{"compound": "RbAuZnS2", "space_group": "C2/m, #12", "system": "Se-on-S substitution, site fraction 1/12", "method": "MACE-MPA-0+D3(BJ) (machine-learned potential)", "ΔE_sub [eV]": 0.27}
{"compound": "ZnInNO", "space_group": "Pmc2_1, #26", "system": "neutral In-site vacancy, 32-atom supercell, elemental reference states", "method": "r2SCAN", "defect formation energy [eV]": 5.67}
{"compound": "Ti3Au4Al", "space_group": "I4/mmm, #139", "system": "(100) surface plane, 11.0 Å thick film", "method": "r2SCAN", "remark": "doubtful: it includes the strain energy of another functional's geometry", "E_surf [J/m²]": 1.44}
{"compound": "In2SbBi", "space_group": "I-42d, #122", "system": "(110) surface plane, 7.0 Å thick film", "method": "r2SCAN", "E_surf [J/m²]": 0.40}
{"compound": "Mg2Hf2Pt3", "space_group": "R-3m, #166", "system": "(10-11) surface plane, 11.7 Å thick film", "method": "PBEsol", "E_surf [J/m²]": 1.86}
{"compound": "PbSnSSe", "space_group": "R-3m, #166", "method": "HSE06", "remark": "doubtful: the gap is so narrow that the bands may be inverted", "m_e* [m₀]": 0.10}
{"compound": "YSc5Rh3Pd3", "space_group": "Imm2, #44", "method": "HSE06", "calculated band gap E_g [eV]": 0.00}
{"compound": "ZrAu2Al", "space_group": "P6_3/mmc, #194", "method": "PET-OMat-S (machine-learned potential)", "elastic stiffness c44 [GPa]": 49.78, "VRH Poisson's ratio": 0.351, "aggregate compressional wave velocity V_P [km s⁻¹]": 4.111, "S-wave velocity of the polycrystalline material [km s⁻¹]": 1.969, "elastic Debye temperature θ_D [K]": 248.0}
{"compound": "NaMgLaTeO6", "space_group": "P21/m", "method": "HSE06", "calculated widest DOS gap near the Fermi level E_F [eV]": 4.704, "calculated highest occupied to lowest unoccupied eigenvalue gap [eV]": 4.704}
{"compound": "CsCNSe", "space_group": "Pnma, #62", "system": "(010) surface plane, 9.5 Å thick film", "method": "r2SCAN", "calculated band gap E_g [eV]": 4.22}
{"compound": "NbCoGe", "space_group": "P6_3mc, #186", "method": "r2SCAN", "ΔH_f [eV atom⁻¹]": -0.42}
{"compound": "Co3NiCu10", "space_group": "C2, #5", "method": "HISS", "remark": "doubtful: it includes the strain energy of another functional's geometry", "Co2Cu5–Ni2Cu5 mixing energy (Immm endmembers as reference) [meV atom⁻¹]": -11.48}